Simulation summary

CuIn, (10-10) slab, ca. 11 Å thick
functional: r²SCAN
work function: 4.4 eV

TiNb3C2N2 (I4/mmm), (100) surface, 6.6 Å film
functional: HSE
work function: 3.2 eV